DFT results

trigonal ZrSeS in P3m1, No. 156 was studied in HSE06 + spin-orbit coupling, where its Seebeck coefficient S (undoped, DOS scattering, 600 K) equals 694 μV/K and its Seebeck coefficient S (undoped, DOS scattering, 900 K) equals 424 μV/K.
Within DFT (r2SCAN), monoclinic Li2In2SiS6 in Cc, No. 9 (temperature: 300 K) is found to have an a-axis lattice thermal conductivity of 2.4 W m-1 K-1, a phonon thermal conductivity along b of 1.6 W m-1 K-1 and a lattice thermal conductivity along the c axis of 2.5 W m-1 K-1.
orthorhombic germanium diarsenide in Pbam, No. 55 was studied in HSE06 + spin-orbit coupling, where its a-axis Seebeck coefficient αa (undoped, T = 600 K) equals 63 μV/K, its a-axis Seebeck coefficient αa (undoped, T = 900 K) equals 70 μV/K, its intrinsic Sbb(600 K) equals -501 μV/K, its intrinsic Sbb(900 K) equals -321 μV/K, its intrinsic c-axis thermopower at 600 K equals -809 μV/K and its intrinsic c-axis thermopower at 900 K equals -529 μV/K.
Within DFT (r2SCAN), monoclinic gallium orthoniobate in C2/m, No. 12 is found to have a largest component of the Pockels tensor of 0.00 pm/V, a largest EO figure of merit n³r of 0.00 pm/V and a maximum n³r/ε with ε along the applied field of 0.00 pm/V.